DFT results

Al₃Ga₂PdLi₃ in P6̄2m, No. 189; HSE06; volume per atom 15 Å³/atom
AcOBr(100) surface in P4/nmm, No. 129, 6.4 Å thick layer; PBEsol; γ_surf 0.7 J m-2
Al₂V₆C in Immm, No. 71; AM05; DOS within ~0.4 eV of EF 0.766 states/eV per atom
Co₃ZrSc₂ in P4/mmm, No. 123; PBEsol+DMFT; largest lasting magnetic moment of any d shell in the paramagnetic regime 0.366 μB; largest instantaneous d-shell magnetic moment 1.468 μB